H-terminated Si(100)-(2×1) (one H per dimer atom), etch step (*O)2(*SiH)SiF + HF(g) + H2O(g) → (*O)(*SiH)SiF2 + *OH + H2O(g) (HF breaking the Si-O back bond, with H2O as the proton's relay; O inserted in two of its back bonds), computational cell spanning 1.18 nm² in the surface plane; transition-state theory on HSE06-D3(BJ)//r2SCAN+rVV10 with a CCSD(T) cluster correction (remark: r2SCAN+rVV10 missed its lab check on barriers); log10(k/s⁻¹) for barrier crossing from the adsorbed state at 25 °C -3.0; log10(k/s⁻¹) for barrier crossing from the adsorbed state at 250 °C 3.1; log10(k/s⁻¹) for barrier crossing from the adsorbed state at 600 °C 6.4
a-SiO2 with 4.1 surface OH sites per nm², etch step (*O)2Si(OH)2 + H2O(g) + H2O(g) → (*O)Si(OH)3 + *OH + H2O(g) (H2O breaking the Si-O back bond, with a second H2O as the proton's relay; once the site has reacted with 1 H2O), Si site with initial Si-O bond lengths of 1.61, 1.63, 1.63 and 1.63 Å, cleavage of the 1.63 Å bond, 1.45 nm² surface cell; transition-state theory on HSE06-D3(BJ)//r2SCAN+rVV10 with a ωB97M-V cluster correction (remark: r2SCAN+rVV10 missed its lab check on barriers; a barrierless path may exist; one patch of a glass that a learned potential made; one site of one small amorphous model; the surface is metastable, as it has a lower form); log10(k/s⁻¹) for barrier crossing from the adsorbed state at 25 °C -11.8; log10(k/s⁻¹) for barrier crossing from the adsorbed state at 250 °C -1.5; log10(k/s⁻¹) for barrier crossing from the adsorbed state at 600 °C 4.0